Computed values

Compound, Space group, Method, Result
C11H17NO4, "Cc, no. 9", r2SCAN+rVV10, conduction-band effective mass 23° off the bc-plane normal 5.5 m₀; me* at 6° from [10−1] 17 m₀
TiNb3(PO4)6, P1, r2SCAN+U, me* at 15° from [01−1] 6.7 m₀; effective mass mn* for electrons 20° away from the a axis 6.9 m₀; me* at 14° from [111] 8.5 m₀
lanthanum(III) molybdate, "C2/c, no. 15", r2SCAN, effective mass of electrons at an angle of 5° to the normal of the ab plane 3.7 m₀; effective mass mn* for electrons 5° away from the a axis 4.8 m₀; me* along b 18 m₀
C10H8N2OS2, "P-1, no. 2", r2SCAN+rVV10, me* at 16° from [10−1] 3.0 m₀; me* at 12° from [101] 4.1 m₀; electron effective mass at 13° from the normal to the ac plane 9.0 m₀
Rb2PtI4, "I4/mmm, no. 139", r2SCAN+rVV10, electron effective mass in the ab plane 0.44 m₀
AgFeMo2O8, "C2/c, no. 15", r2SCAN+U, electron effective mass along a 1.8 m₀; me* along b 5.5 m₀
body-centered orthorhombic beryllium dihydride, -, r2SCAN, electron effective mass along a 0.25 m₀; electron effective mass along the c axis 1.3 m₀; me* along b 1.5 m₀
Sr2Co(OH)6, "P21/c, no. 14", r2SCAN+U, me* along b 27 m₀
C12H12Ho2N2O16, P-1, r2SCAN+rVV10, me* along b 2.9 m₀
C13H16N4OS, "P-1, no. 2", r2SCAN+rVV10, electron effective mass along a 4.4 m₀
Rb2ScInO4, "P-3m1, no. 164", r2SCAN, electron effective mass in the ab plane 0.38 m₀; electron effective mass along the c axis 1.6 m₀
Sm(NH2SO3)3·H2O, "P-1, no. 2", r2SCAN+rVV10, effective mass mn* for electrons 5° away from the a axis 1.6 m₀; effective electron mass at 6° to the c direction 2.8 m₀; electron effective mass at 5° from the normal to the ac plane 4.0 m₀
C8H20BNaO4, "P21212, no. 18", r2SCAN+rVV10, me* along b 1.1 m₀; electron effective mass along a 1.2 m₀; electron effective mass along the c axis 5.2 m₀
NaCl·H2O, Pmma, r2SCAN+rVV10, electron effective mass along the c axis 0.42 m₀; electron effective mass along a 0.48 m₀; me* along b 0.49 m₀
Ba2PtNpO6, "C2/m, no. 12", r2SCAN, me* along b 1.2 m₀; electron effective mass along the c axis 1.4 m₀
CsAg2I3, "Pnma, no. 62", r2SCAN+rVV10, electron effective mass along a 0.30 m₀; electron effective mass along the c axis 0.30 m₀; me* along b 0.38 m₀
Na2WMoO6, "P21/c, no. 14", r2SCAN+U, out-of-plane (⊥ ab) electron effective mass m* 0.41 m₀; me* along b 0.75 m₀; electron effective mass along a 0.77 m₀
C20H16ClNO, "P-1, no. 2", r2SCAN+rVV10, electron effective mass along a 2.1 m₀; me* at 13° from [111] 12 m₀
alpha-cupric iodate, -, r2SCAN, me* along b 5.3 m₀; electron effective mass along a 9.6 m₀
NaGaP2Se6, P-31c, r2SCAN+rVV10, electron effective mass in the ab plane 0.26 m₀; electron effective mass along the c axis 0.34 m₀
Ba3Sr2As3, P63/mcm, r2SCAN+rVV10, electron effective mass in the ab plane 0.96 m₀; electron effective mass along the c axis 0.14 m₀
Mg2InTaO6, "R3, no. 146", r2SCAN, electron effective mass in the ab plane 1.2 m₀; electron effective mass along the c axis 1.1 m₀
LaAlS3, Pna21, r2SCAN, electron effective mass along the c axis 1.2 m₀; electron effective mass along a 1.5 m₀
GdNpPO, Pmc21, r2SCAN, electron effective mass along the c axis 0.36 m₀; me* along b 1.7 m₀; electron effective mass along a 3.3 m₀